DFT (r2SCAN) gives Cu5AuAg2In6Sn2 (Fmm2) ((010) in-plane biaxial strain of -1.2%) a lattice constant a of 7.133 angstrom, a cell length b of 8.563 angstrom, a cell length c of 19.80 angstrom, a mass density of 9.100 g cm⁻³, an average nearest-neighbor distance ⟨d_NN⟩ of 2.665 angstrom and a d_min(Ag–first shell) of 2.670 angstrom.

DFT (r2SCAN) predicts that Sr2RhCoSi2 (P-4m2) has a lattice constant a of 3.984 angstrom, a cell length c of 9.071 angstrom, a mass density of 4.535 g cm⁻³, an average nearest-neighbor distance ⟨d_NN⟩ of 2.617 angstrom, a d_min(Sr–first shell) of 3.217 angstrom and a longest center-to-vertex distance in the Sr coordination polyhedron of 3.384 angstrom.

DFT (r2SCAN) gives Mn2IrCo2PdGa2 (P-4m2) (-1.2% biaxial strain in the (001) plane) a lattice constant a of 4.160 angstrom, a cell length c of 6.006 angstrom, a mass density of 10.64 g cm⁻³, an average nearest-neighbor distance ⟨d_NN⟩ of 2.559 angstrom, a d_min(Pd–first shell) of 2.569 angstrom and a longest center-to-vertex distance in the Pd coordination polyhedron of 2.578 angstrom.

DFT (r2SCAN) gives monoclinic Cr5Te8 (C2/m) a lattice constant a of 12.37 angstrom, a cell length b of 7.927 angstrom, a cell length c of 9.175 angstrom, a mass density of 6.330 g cm⁻³, an average nearest-neighbor distance ⟨d_NN⟩ of 2.718 angstrom and an angle β between the conventional lattice vectors a and c of 131.7 °.

r²SCAN+D3(BJ) predicts that NiO2 (P63mc) has a lattice constant a of 2.774 angstrom, a mass density of 5.146 g cm⁻³ and an average nearest-neighbor distance ⟨d_NN⟩ of 1.856 angstrom.

DFT (r2SCAN) predicts that CoGe2 (Cmce) (-1% [100] uniaxial strain) has a lattice constant a of 10.68 angstrom, a cell length b of 5.615 angstrom, a cell length c of 5.616 angstrom, a mass density of 8.054 g cm⁻³, an average nearest-neighbor distance ⟨d_NN⟩ of 2.443 angstrom and a d_min(Co–first shell) of 2.436 angstrom. As measured, unstrained CoGe2 (face-centered orthorhombic) has a density of 7.5 g/cm³.

DFT (r2SCAN) gives BeHg4Se5 (I-4) a lattice constant a of 9.409 angstrom, a cell length c of 5.994 angstrom, a mass density of 7.550 g cm⁻³, an average nearest-neighbor distance ⟨d_NN⟩ of 2.461 angstrom, a d_min(Be–first shell) of 2.256 angstrom and a longest center-to-vertex distance in the Be coordination polyhedron of 2.256 angstrom.

r²SCAN+D3(BJ) gives KrF3 (P21/c) (under 0.5 GPa pressure) a lattice constant a of 6.034 angstrom, a cell length b of 7.070 angstrom, a cell length c of 5.904 angstrom, a mass density of 3.714 g cm⁻³, an average nearest-neighbor distance ⟨d_NN⟩ of 1.880 angstrom and a d_min(F–first shell) of 1.867 angstrom.